Simulation summary

- WOs2 (space group P2_1/m): DFT (r2SCAN) density 21.33 g/cm³, atomization energy per atom 8.07 eV/atom, total density of states (TDOS) at E_F 0.67 per eV per atom
- CeThN2BrCl (space group P4mm): DFT (r2SCAN) density 7.09 g/cm³, atomization energy per atom 5.88 eV/atom
- Y2Ni2In (space group Cmmm): DFT (r2SCAN) density 6.70 g/cm³, E_hull (compound itself excluded from the hull) -37 meV per atom, atomization energy per atom 4.53 eV/atom, total density of states (TDOS) at E_F 0.53 per eV per atom
- Zn3AsI3 (space group Amm2): DFT (r2SCAN) density 4.99 g/cm³, E_hull (compound itself excluded from the hull) 6 meV per atom, atomization energy per atom 2.12 eV/atom